According to transition-state theory on r2SCAN+rVV10 (no better than guessing on published processes), the initial uptake of bis(ethylcyclopentadienyl)ruthenium after the inhibitor aniline (100 Pa; a full layer wherever it stays) on bare Cu(111) versus methylated amorphous SiO2 (SiOCH model) with 2.8 Si-CH3 per nm² and 1.4 OH per nm² (precursor pressure of 10 Pa) (remark: this method missed its lab check on sticking probabilities; first steps on ideal surfaces, not a film's selectivity; one patch of a glass that a learned potential made; the slab may have a lower form; this approach missed its lab check on selectivity; uptake on Cu(111) is rough; uptake on SiOCH is rough) has a log10 of the uptake rate on Cu(111) over that on SiOCH (350 °C) of 12.6.